Computed values

## Au1 Pt2 Sr4 (space group R-3m), (0001) surface, d_slab = 8.5 Å
r2SCAN results
workfunction: 2.54 eV

## Cu3 Ni1 (space group P-6m2), (11-20) surface, d_slab = 7.5 Å
HSE06 results
remark: doubtful
workfunction: 4.22 eV